Calculated properties

CdSc2SeTe3 (space group P1)
functional: r²SCAN+D3(BJ)-ATM+SOC
remark: doubtful
electron effective mass: 0.96 electron masses

tetragonal ordered GaAs0.8Sb0.2 (space group I-4m2)
functional: r²SCAN+D3(BJ)-ATM
electron effective mass: 0.05 electron masses

monoclinic Sn2HfGeN4 (space group Cm)
functional: r²SCAN+D3(BJ)
electron effective mass: 0.49 electron masses

orthorhombic GaAl3As3Bi (space group Pmm2)
functional: PBEsol
electron effective mass: 0.05 electron masses

monoclinic Li5H4F (space group C2/m)
functional: HSE06
electron effective mass: 0.81 electron masses

KLi2AsS4 (space group I-42m)
functional: r2SCAN
electron effective mass: 0.61 electron masses

orthorhombic Al2Ga3BP6 (space group Pmm2)
functional: vdW-DF2
electron effective mass: 0.41 electron masses

tetragonal Ag2GaBO4 (space group I-4)
functional: PBEsol
electron effective mass: 0.27 electron masses

monoclinic SnGe2As3 (space group Cm)
functional: r²SCAN+D3(BJ)
electron effective mass: 0.11 electron masses

monoclinic BaSr2CaTe4 (space group P2/m)
functional: rev-vdW-DF2
remark: doubtful
electron effective mass: 0.30 electron masses

HfSnGe2O8 (space group Cmmm)
functional: PBEsol
electron effective mass: 0.28 electron masses

CaZn2PBr3 (space group Pm)
functional: r2SCAN
electron effective mass: 0.23 electron masses

K3RbBeAs2 (space group R3m)
functional: r2SCAN
electron effective mass: 0.29 electron masses

CuAg2C3N3S3 (space group Cm)
functional: HSE03
electron effective mass: 0.56 electron masses

trigonal Pb2BO3Br (space group P321)
functional: optB88-vdW
electron effective mass: 0.91 electron masses

trigonal Ca3SSe2 (space group P-3m1)
functional: LDA
electron effective mass: 0.37 electron masses

rhombohedral Li2TlAsBr6 (space group R-3)
functional: r2SCAN
electron effective mass: 0.66 electron masses

BaZnAsH (space group P4/nmm)
functional: TASK
electron effective mass: 0.22 electron masses

rhombohedral K2AgYI6 (space group R3)
functional: r2SCAN
electron effective mass: 0.65 electron masses

tetragonal Ag2InGaSe4 (space group I-42m)
functional: HSE06
electron effective mass: 0.10 electron masses

BaSrSi8O18 (space group P312)
functional: r²SCAN+D3(BJ)-ATM
electron effective mass: 0.56 electron masses

monoclinic CaAg2SiSe2S2 (space group C2)
functional: r²SCAN+D3(BJ)
electron effective mass: 0.25 electron masses

tetragonal ScGa5N6 (space group P-4m2)
functional: PBEsol
electron effective mass: 0.20 electron masses

Sr2H2O2ClBr (space group P3m1)
functional: OFR2
electron effective mass: 0.39 electron masses